DFT results

r2SCAN+rVV10 shifted to the HSE06 gap gives BiCs3Pu2Te6 (C2/m) a calculated onset above band gap of 0.26 eV, an onset of direct absorption at 10 per μm of 3.32 eV, a direct absorption at 589 nm of 0.00 per μm and an efficiency of an ideal solar cell 0.5 μm thick by direct absorption of 11.9 %.